## LiPaN2 in R-3m
optB86b-vdW results
enthalpy of formation: -1.51 eV per atom

## TiTaH3 in Cmmm
r2SCAN meta-GGA results
enthalpy of formation: -0.34 eV per atom

## As6Re3Sn in I4/mmm, tetragonal
r2SCAN+rVV10 results
net magnetization: 0.00 Bohr magnetons per atom

## LiSn in P2/m, monoclinic
PBEsol, quasi-harmonic to first order results
mean linear thermal expansivity at 300 K calculated with the PBEsol functional: 24.8 ppm/K
mode-averaged Grüneisen parameter at 300 K calculated with the PBEsol functional: 1.40
isochoric thermal pressure coefficient at 300 K calculated with the PBEsol functional: 2.69 MPa/K

## K2NbO6Sb in I4/mmm, tetragonal
r2SCAN meta-GGA results
net magnetization: 0.00 Bohr magnetons per atom

## BaPdTe in P2_13, cubic
r2SCAN meta-GGA results
volume: 30.6 Å3/atom

## GeHScV in I4/mmm, tetragonal
DFT (PBEsol) results
square-wire resistivity ρ (w = 8 nm, T = 300 K): 34.6 μΩ·cm

## Br14Pb5Sr3Te in Imm2, orthorhombic
HSE06+D3 results
volume: 29.8 Å3/atom

## HfScZr2 in P-6m2, hexagonal
DFT (PBEsol) results
lowest principal resistivity ρ_min at 300 K (phonon scattering only): 58.15 μΩ·cm
resistivity anisotropy ρ_max/ρ_min: 2.01
ρph(77 K) from Ziman's resistivity formula: 11.85 μΩ·cm
relative temperature coefficient of the electron-phonon resistivity, d(ln ρ)/dT, at 300 K: 0.36 % per K
Drude relaxation time at 300 K: 8.0 fs
Drude plasma frequency ωp from PBEsol: 2.96 eV

## AlPO4 in Cmcm
HSE06 hybrid DFT results
net magnetization: 0.00 Bohr magnetons per atom

## AgO4PZn in I-4, tetragonal
r2SCAN meta-GGA results
optical permittivity ε_opt: 3.06
lowest zone-center optical phonon frequency: 58 cm⁻¹
highest Γ-point phonon frequency including LO–TO splitting: 1098 cm⁻¹
average frequency ω_avg of the polar lattice vibrations: 111 cm⁻¹

## F7SrTa in P2_1/m, monoclinic
Boltzmann equation in r2SCAN results
directionally averaged lattice thermal conductivity κL at 300 K from the r2SCAN phonon BTE: 1.13 W/(m·K)

## InLaMg3Ni in Cmcm, orthorhombic
r2SCAN, from the Fermi surface results
direction-averaged plasma frequency: 3.99 eV

## InAlSiS4 in I222
r2SCAN+rVV10 results
net magnetization: 0.00 Bohr magnetons per atom

## Cr2O8RbTl3 in P2_1/m, monoclinic
DD-r2SCANH with spin-orbit coupling results
calculated Eg: 3.93 eV

## BaNbSbO6 in Pc
DD-r2SCANH with spin-orbit coupling results
difference between the lowest direct and fundamental band gaps (E_dir − Eg) in DD-r2SCANH: 0.81 eV

## O5Y2Zr in P-1, triclinic
r2SCAN meta-GGA results
volume: 13.6 Å3/atom

## HgPt in P4/mmm, tetragonal
r2SCAN meta-GGA results
enthalpy of formation: -0.01 eV per atom

## KHf3P4 in R-3m
r2SCAN meta-GGA results
volume: 20.8 Å3/atom

## TlSeH in P4/nmm
r2SCAN meta-GGA results
mean effective mass m* of the heavier charge carrier: 0.46 m_0

## SrTl3 in P6_3/mmc, hexagonal
r2SCAN meta-GGA results
planar-surface αs: 23 %
−ε1/ε2 at 532 nm: 1.41
spectral reflectance at 532 nm: 75 %
visible light transmission (VLT) at 10 nm film thickness: 28 %
reflectance contrast between polarisations at 532 nm: 8 points
principal plasma energy ratio ħω_p,mid/ħω_p,max: 0.88

## Li2MgO3Pd in Pmmn, orthorhombic
r2SCAN meta-GGA results
net magnetization: 0.00 Bohr magnetons per atom

## Ga4GeS4 in Pa-3, cubic
r2SCAN+rVV10 results
volume: 20.8 Å3/atom

## O4SbSc in Cmmm, orthorhombic
r2SCAN, averaged at 300 K results
mean hole effective mass mh*: 1.81 m_0